DFT results

monoclinic K$_{3}$Fe(CN)$_{6}$ (space group P2$_{1}$/c, monoclinic) by r²SCAN => minimum C–N interatomic distance 1.16 Å, minimum Fe–C interatomic distance 1.91 Å, minimum K–N interatomic distance 2.78 Å
Li2PbSiSeS3 (space group Cm) by r²SCAN => minimum Si–S interatomic distance 2.13 Å, minimum Si–Se interatomic distance 2.28 Å, minimum Li–S interatomic distance 2.44 Å, minimum Pb–S interatomic distance 2.99 Å
Ca$_{2}$Mn$_{2}$Ge$_{2}$N (space group C2/m, monoclinic) by r²SCAN => minimum Mn–N interatomic distance 1.89 Å, minimum Mn–Ge interatomic distance 2.50 Å, minimum Ca–N interatomic distance 2.58 Å
Ca$_{2}$Au$_{3}$Si (space group Pmm2, orthorhombic) by r²SCAN => minimum Au–Si interatomic distance 2.46 Å, NN Au–Au separation 2.77 Å, minimum Ca–Au interatomic distance 3.07 Å
Mg$_{3}$Pd$_{2}$In (space group P4/mmm, tetragonal) by r²SCAN => minimum Mg–Pd interatomic distance 2.72 Å, NN In–In separation 3.10 Å
Nb$_{3}$NiAl$_{3}$Si$_{2}$ (space group P-62m, hexagonal) by r²SCAN => minimum Ni–Al interatomic distance 2.40 Å, minimum Al–Si interatomic distance 2.52 Å, minimum Nb–Si interatomic distance 2.66 Å
Ca$_{3}$Ni$_{8}$Ag (space group R3m, rhombohedral) by r²SCAN => NN Ni–Ni separation 2.46 Å, minimum Ca–Ni interatomic distance 2.81 Å, minimum Ni–Ag interatomic distance 2.84 Å
CrP$_{2}$O$_{6}$ (space group C2/c, monoclinic) by r2SCAN+U => minimum P–O interatomic distance 1.47 Å, minimum Cr–O interatomic distance 2.00 Å
BaCe2ZnP4 (space group Cmcm) by r2SCAN+rVV10 => minimum Zn–P interatomic distance 2.36 Å, minimum Ce–P interatomic distance 2.78 Å, minimum Ba–P interatomic distance 3.20 Å
TiFe2Zn (space group P4/mmm) by r²SCAN => minimum Fe–Zn interatomic distance 2.61 Å, minimum Ti–Fe interatomic distance 2.61 Å
CsRb$_{2}$CuCl$_{5}$ (space group I422, tetragonal) by r2SCAN+U+rVV10 => minimum Cu–Cl interatomic distance 2.24 Å, minimum Rb–Cl interatomic distance 3.25 Å, minimum Cs–Cl interatomic distance 3.45 Å
BaRh$_{2}$GeAs (space group I4mm, tetragonal) by r²SCAN => minimum Rh–As interatomic distance 2.43 Å, minimum Rh–Ge interatomic distance 2.44 Å, minimum Ba–As interatomic distance 3.45 Å
Fr$_{3}$NaLi$_{2}$(BO$_{3}$)$_{2}$ (space group P-1, triclinic) by r²SCAN => minimum B–O interatomic distance 1.38 Å, minimum Li–O interatomic distance 1.90 Å, minimum Na–O interatomic distance 2.34 Å, minimum Fr–O interatomic distance 2.98 Å
Zr$_{2}$Ta$_{3}$Fe (space group P6$_{3}$/mmc, hexagonal) by r²SCAN => minimum Ta–Fe interatomic distance 2.62 Å, minimum Zr–Ta interatomic distance 3.04 Å
NiPtAl2 (space group P4/mmm) by r²SCAN => minimum Ni–Al interatomic distance 2.59 Å, minimum Pt–Al interatomic distance 2.59 Å
ordered Ba$_{0.5}$Sr$_{1.5}$Ni (space group C2/m, monoclinic) by r2SCAN+rVV10 => NN Ni–Ni separation 2.28 Å, minimum Sr–Ni interatomic distance 2.94 Å, minimum Ba–Ni interatomic distance 3.00 Å
Rh2SiSb (space group Pmc21) by r²SCAN => minimum Rh–Si interatomic distance 2.31 Å, minimum Rh–Sb interatomic distance 2.59 Å
Rh$_{6}$Zn$_{5}$Si (space group Immm, orthorhombic) by r²SCAN => minimum Rh–Si interatomic distance 2.48 Å, minimum Rh–Zn interatomic distance 2.54 Å
ZrPt$_{2}$Cu (space group P4/mmm, tetragonal) by r²SCAN => NN Pt–Pt separation 2.65 Å, minimum Pt–Cu interatomic distance 2.74 Å, minimum Zr–Cu interatomic distance 2.79 Å
C$_{18}$H$_{26}$K$_{2}$N$_{2}$O$_{4}$S$_{4}$ (space group P-1, triclinic) by r2SCAN+rVV10 => minimum O–H interatomic distance 0.97 Å, minimum C–H interatomic distance 1.08 Å, minimum C–N interatomic distance 1.36 Å, NN C–C separation 1.39 Å, minimum C–S interatomic distance 1.71 Å, minimum K–O interatomic distance 2.68 Å
SrMgPd$_{2}$Ga (space group I-4m2, tetragonal) by r²SCAN => minimum Mg–Pd interatomic distance 2.61 Å, minimum Pd–Ga interatomic distance 2.61 Å, minimum Sr–Pd interatomic distance 3.32 Å
C$_{12}$H$_{10}$HgSe$_{2}$ (space group P2$_{1}$/c, monoclinic) by r2SCAN+rVV10 => minimum C–H interatomic distance 1.08 Å, NN C–C separation 1.39 Å, minimum C–Se interatomic distance 1.92 Å, minimum Hg–Se interatomic distance 2.52 Å
Ni$_{5}$SnSe$_{2}$ (space group I4/mmm, tetragonal) by r2SCAN+rVV10 => minimum Ni–Se interatomic distance 2.32 Å, minimum Ni–Sn interatomic distance 2.59 Å
C$_{22}$H$_{18}$CoN$_{2}$O$_{10}$ (space group P-1, triclinic) by r2SCAN+rVV10 => minimum H–O interatomic distance 0.98 Å, minimum H–C interatomic distance 1.08 Å, minimum C–O interatomic distance 1.23 Å, NN C–C separation 1.34 Å, minimum N–C interatomic distance 1.34 Å, minimum Co–O interatomic distance 2.07 Å